{"compound": "In-Ga-O in the amorphous phase (In:Ga at. ratio 1:5)", "system": "O atom (bonded to 1 In and 2 Ga; 3.72 Å from the defect) at an O vacancy with one H 3.0 Å away (charge -1; as H on metal; the missing O was bonded to 3 Ga; the metals nearest to the vacant site are Ga at 1.4 Å, Ga at 1.7 Å, Ga at 2.2 Å, Ga at 3.5 Å and Ga at 3.5 Å)", "method": "r2SCAN", "remark": "not checked against measurements; a learned potential made the glass; metals trap two of the electrons, and in HSE06 such forms are almost never as stable as charge +1; includes a lasting rearrangement of the glass; without the cell's charged background, about 0.2 eV higher per unit of positive charge; with the core hole its sign may differ", "O 1s binding energy shift in the initial-state approximation, relative to the O mean in the pristine film [eV]": -0.39, "O 1s binding energy shift in the initial-state approximation, relative to the same atom without the defect [eV]": -0.02}
{"compound": "amorphous In-Ga-Zn oxide (In:Ga:Zn = 1:4:1)", "system": "O atom (bonded to 3 Ga; 2.50 Å from the defect) at interstitial H (charge -1; as H on metal; nearest metals Zn at 1.6 Å, Ga at 1.8 Å, Ga at 2.4 Å, Ga at 2.8 Å and Ga at 2.9 Å)", "method": "r2SCAN", "remark": "not checked against measurements; a learned potential made the glass; usually not the lowest form at this charge; includes a lasting rearrangement of the glass; without the cell's charged background, about 0.2 eV higher per unit of positive charge; with the core hole its sign may differ", "O 1s binding energy shift in the initial-state approximation, relative to the O mean in the pristine film [eV]": 0.20, "O 1s binding energy shift in the initial-state approximation, relative to the same atom without the defect [eV]": -0.24}
{"compound": "amorphous indium gallium zinc oxide with an atomic ratio of In:Ga:Zn = 2:3:1", "system": "O atom (bonded to 3 In and 1 Ga; 2.59 Å from the defect) at interstitial H (charge -1; as H on metal; nearest metals Ga at 1.9 Å, Ga at 2.0 Å, In at 2.0 Å, Zn at 2.6 Å and In at 3.3 Å)", "method": "r2SCAN", "remark": "not checked against measurements; a learned potential made the glass; usually not the lowest form at this charge; without the cell's charged background, about 0.2 eV higher per unit of positive charge; with the core hole its sign may differ", "O 1s binding energy shift in the initial-state approximation, relative to the O mean in the pristine film [eV]": -0.13, "O 1s binding energy shift in the initial-state approximation, relative to the same atom without the defect [eV]": -0.03}
{"compound": "Ga-Zn-O in the amorphous phase (Ga:Zn at. ratio 5:1)", "system": "O atom (of a hydroxyl; neighbours Ga at 2.03 Å (which has 5 O), Zn at 2.09 Å (5 O), Ga at 2.10 Å (4 O); H at 1.009 Å; 1.01 Å from the defect) at interstitial H (charge -1; as a hydroxyl; nearest metals Ga at 2.3 Å, Ga at 2.4 Å, Ga at 2.4 Å, Zn at 2.7 Å and Ga at 3.1 Å)", "method": "r2SCAN", "remark": "not checked against measurements; a learned potential made the glass; metals trap two of the electrons; includes a lasting rearrangement of the glass; without the cell's charged background, about 0.2 eV higher per unit of positive charge; with the core hole its sign may differ", "O 1s binding energy shift in the initial-state approximation, relative to the O mean in the pristine film [eV]": 0.49, "O 1s binding energy shift in the initial-state approximation, relative to the same atom without the defect [eV]": 0.88}
{"compound": "In-Ga-O in the amorphous phase (In:Ga at. ratio 1:2)", "system": "O atom (bonded to 2 In and 2 Ga; 3.81 Å from the defect) at interstitial H (charge -1; as a hydroxyl; nearest metals Ga at 2.4 Å, In at 2.8 Å, Ga at 2.9 Å, Ga at 3.1 Å and Ga at 3.4 Å)", "method": "r2SCAN", "remark": "not checked against measurements; a learned potential made the glass; metals trap two of the electrons, and in HSE06 such forms are almost never as stable as charge +1; without the cell's charged background, about 0.2 eV higher per unit of positive charge; with the core hole its sign may differ", "O 1s binding energy shift in the initial-state approximation, relative to the O mean in the pristine film [eV]": 0.22, "O 1s binding energy shift in the initial-state approximation, relative to the same atom without the defect [eV]": 0.04}
{"compound": "amorphous Ga-Zn oxide (Ga:Zn = 2:1)", "system": "O atom (bonded to 1 Ga and 2 Zn; 3.32 Å from the defect) at an O vacancy (charge +2; the missing O was bonded to 3 Ga; nearest metals Ga at 2.1 Å, Ga at 2.1 Å, Ga at 2.6 Å, Ga at 2.8 Å and Zn at 2.9 Å)", "method": "r2SCAN", "remark": "not checked against measurements; a learned potential made the glass; without the cell's charged background, about 0.2 eV higher per unit of positive charge; with the core hole its sign may differ", "O 1s binding energy shift in the initial-state approximation, relative to the O mean in the pristine film [eV]": -0.56, "O 1s binding energy shift in the initial-state approximation, relative to the same atom without the defect [eV]": 0.04}
{"compound": "amorphous InGaZnO4 of low density (4.75 g/cm³)", "system": "O atom (bonded to 2 In and 1 Zn; 3.13 Å from the defect) at an O vacancy with one H 3.0 Å away (charge -1; as H on metal; the missing O was bonded to 2 In and 1 Zn; the metals nearest to the vacant site are In at 1.4 Å, In at 2.4 Å, Zn at 2.6 Å, Ga at 3.1 Å and In at 3.7 Å)", "method": "r2SCAN", "remark": "not checked against measurements; a learned potential made the glass; metals trap two of the electrons, and in HSE06 such forms are almost never as stable as charge +1; without the cell's charged background, about 0.2 eV higher per unit of positive charge; with the core hole its sign may differ", "O 1s binding energy shift in the initial-state approximation, relative to the O mean in the pristine film [eV]": -0.73, "O 1s binding energy shift in the initial-state approximation, relative to the same atom without the defect [eV]": -0.36}